Computed values

gaseous In2(C6H12NO)2(Me)4 in the saturated vapor over solid In2(C6H12NO)2(Me)4 (C6H12NO has SMILES CC([O-])=NC(C)(C)C), molecular crystal, space group P-1, hypothetical packing copied from the Al analogue by r2SCAN-D4//rev-vdW-DF2 (remark: the same calculation in rev-vdW-DF2 missed its lab check on differences between like compounds; melting and decomposition are ignored; this method overstates metal-organics' vapor pressures, on average over tenfold) -> mole fraction x at the 1 Torr vapor-pressure temperature 0.83
gaseous AlBr3 in the saturated vapor over solid Al2Br6, molecular crystal, sp. gr. P21/c, Z(primitive) = 2 by r2SCAN+rVV10//rev-vdW-DF2 (remark: the same calculation in rev-vdW-DF2 missed its lab check on differences between like compounds; melting and decomposition are ignored; a very soft mode may overstate the entropy and pressure) -> mole fraction x at the 1 Torr vapor-pressure temperature 0.00012